- BiSnCuAu (P3m1), (11-20) facet, 6.5 Å film: DFT-LDA electronic DOS in a window of about ±0.2 eV centered on the Fermi energy 0.513 states/eV per atom